DFT results

crystal, symmetry, theory, energy separation of the spin-split valence bands [meV], coefficient α of the SOC-induced valence-band spin splitting [eV Å], energy separation of the spin-split conduction bands [meV]
rhombohedral gallium diiodide (GaI2), R3c, r2SCAN + SOC, 0.00, 0.10, 1